Computed values

compound & space group & case & functional & remark & result \\
\hline
C-type scandium(III) oxide & - & W interstitial defect (W$_{\mathrm{i}}$), at the chemical-potential limit giving the lowest formation energy, Δμ(W) = 0 eV (elemental reference) & r2SCAN with HSE06 band edges & a lower state may be missing; not checked against measurements & formation energy with Fermi level at valence band top (charge +2) -0.79 eV; formation energy with Fermi level at valence band top (charge +1) 2.24 eV; formation energy with Fermi level at valence band top (charge 0) 6.42 eV; formation energy with Fermi level in mid gap 4.90 eV \\
cubic strontium titanium oxide & Pm$\bar{3}$m, No. 221 & Sc substituting for Ti (Sc$_{\mathrm{Ti}}$), dopant-favourable growth limit, (Δμ_Sc, Δμ_Ti) = (-8.02, -8.87) eV with respect to the elements & r2SCAN with HSE06 band edges & not checked against measurements & formation energy with Fermi level at valence band top (charge +1) 0.93 eV; formation energy with Fermi level at valence band top (charge -1) 1.57 eV; formation energy with Fermi level in mid gap -0.09 eV \\
wurtzite beryllium monoxide & P6$_3$mc, No. 186 & Ti interstitial defect (Ti$_{\mathrm{i}}$), atoms exchanged with reservoirs of the pure elements & HSE06 & a lower state may be missing; a hybrid suits this metal reservoir poorly; not checked against measurements & formation energy with Fermi level at valence band top (charge +4) -7.26 eV; formation energy with Fermi level at valence band top (charge -3) 34.18 eV; formation energy with Fermi level at valence band top (charge -4) 43.14 eV \\
cubic boron monophosphide & - & Rh substituting for B (Rh$_{\mathrm{B}}$), dopant-favourable growth limit, (Δμ_Rh, Δμ_B) = (-0.95, -0.33) eV with respect to the elements & r2SCAN with HSE06 band edges & the defect may not keep this charge in a larger cell; not checked against measurements & formation energy with Fermi level at valence band top (charge -2) 8.07 eV \\
Mg3CdTe4 & P-43m & Mo on Mg's site, an ordered alloy, in the growth that favours it most, with chemical potentials relative to the elements of -0.03 eV for Mo and -1.56 eV for Mg & r2SCAN+rVV10 with HSE06 band edges & not checked against measurements & formation energy with Fermi level at valence band top (charge +2) 0.62 eV; formation energy with Fermi level at valence band top (charge +1) 1.37 eV; formation energy with Fermi level at valence band top (charge 0) 3.36 eV; formation energy with Fermi level at valence band top (charge -1) 4.96 eV; formation energy with Fermi level in mid gap 2.75 eV \\
magnesium zinc selenide (MgZn$_3$Se$_4$) & P$\bar{4}$3m, No. 215 & Br substituting for Se (Br$_{\mathrm{Se}}$), atomically ordered alloy, growth limit most favourable to defect formation, bromine and selenium chemical potentials of -1.95 and -1.7 eV, respectively, measured from the elements & r2SCAN with HSE06 band edges & not checked against measurements & formation energy with Fermi level at valence band top (charge +1) -0.98 eV; formation energy with Fermi level in mid gap 0.34 eV \\
3R-molybdenum(IV) sulfide & R3m, No. 160 & I substituting for S (I$_{\mathrm{S}}$), at the 3a Wyckoff position, CN = 3 (Mo), d$_{avg}$ = 2.40 Å, growth conditions most favourable for incorporation, Δμ(I) = -1.06 eV, Δμ(S) = -1.49 eV, zero = pure element & r2SCAN+rVV10 with HSE06 band edges & not converged with the cell's size; not checked against measurements & formation energy with Fermi level at valence band top (charge +1) 1.14 eV; formation energy with Fermi level at valence band top (charge 0) 2.16 eV; formation energy with Fermi level at valence band top (charge -1) 3.49 eV; formation energy with Fermi level in mid gap 1.85 eV \\
Al$_7$BN$_8$ & Cm, No. 8 & Ba substituting for Al (Ba$_{\mathrm{Al}}$), chemically ordered alloy, 4b position with a first shell of 4 N at a mean radius of 1.90 Å, growth most favourable to this defect, μ − μ$_{element}$ = -1.12 eV for Ba and -2.23 eV for Al & r2SCAN with HSE06 band edges & a lower state may be missing; the host itself is unstable; the chemical potentials are unsure; not converged with the cell's size; an unsure finite-size correction; not checked against measurements & formation energy with Fermi level at valence band top (charge +3) 2.04 eV \\
magnesium zinc selenide (MgZn$_7$Se$_8$) & F$\bar{4}$3m, No. 216 & Si substituting for Se (Si$_{\mathrm{Se}}$), ordered alloy, 16e site, 4 Zn neighbours at a mean 2.47 Å, most favourable growth conditions, Δμ_Si = 0 eV and Δμ_Se = -1.7 eV relative to the elements & r2SCAN with HSE06 band edges & an unsure finite-size correction; not checked against measurements & formation energy with Fermi level at valence band top (charge +4) 0.88 eV \\
tetragonal lead titanium oxide & - & Se substituting for O (Se$_{\mathrm{O}}$), substitutional 1b site bonded to 1 Ti, mean bond length at the site 1.76 Å, chemical-potential limit that minimises the formation energy, μ_Se − μ_Se(elemental) = -0.06 eV, μ_O − μ_O(elemental) = -1.41 eV & r2SCAN with HSE06 band edges & an unsure finite-size correction; not checked against measurements & formation energy with Fermi level at valence band top (charge +6) -0.62 eV; formation energy with Fermi level at valence band top (charge +5) 0.21 eV \\
Bi$_3$SbTe$_6$ & R$\bar{3}$m, No. 166 & O substituting for Te (O$_{\mathrm{Te}}$), ordered alloy, 6c Wyckoff site, 3-fold Bi coordination, average bond length 3.07 Å, defect-favouring growth limit, μ_O = -2.2 eV and μ_Te = 0 eV referenced to the pure elements & r2SCAN+rVV10 with HSE06 band edges & the defect may not keep this charge in a larger cell; not checked against measurements & formation energy with Fermi level at valence band top (charge -1) 2.47 eV \\
As$_2$Se$_3$ (arsenic(III) selenide) & C2/m, No. 12 & Co interstitial defect (Co$_{\mathrm{i}}$), at Δμ(Co) = 0 eV vs. the element & r2SCAN+rVV10 with HSE06 band edges & a lower state may be missing; not checked against measurements & formation energy with Fermi level at valence band top (charge +3) -0.18 eV; formation energy with Fermi level at valence band top (charge +2) -0.13 eV; formation energy with Fermi level at valence band top (charge +1) -0.05 eV; formation energy with Fermi level at valence band top (charge 0) 0.76 eV; formation energy with Fermi level at valence band top (charge -1) 1.80 eV; formation energy with Fermi level in mid gap 0.48 eV \\
hexagonal La2O3 & P-3m1 & Ag on La's site, in the growth that favours it most, with chemical potentials relative to the elements of 0 eV for Ag and -7.53 eV for La & r2SCAN with HSE06 band edges & a lower state may be missing; not checked against measurements & formation energy with Fermi level at valence band top (charge -3) 10.74 eV; formation energy with Fermi level at valence band top (charge -4) 14.81 eV \\
magnesium zinc selenide (MgZnSe$_2$) & P$\bar{4}$m2, No. 115 & F interstitial defect (F$_{\mathrm{i}}$), ordered alloy, at the chemical-potential limit that minimizes the defect formation energy, μ_F = -4.38 eV referenced to the element & r2SCAN+rVV10 with HSE06 band edges + a polaron self-interaction correction & a lower state may be missing; not checked against measurements & formation energy with Fermi level at valence band top (charge 0) 1.88 eV \\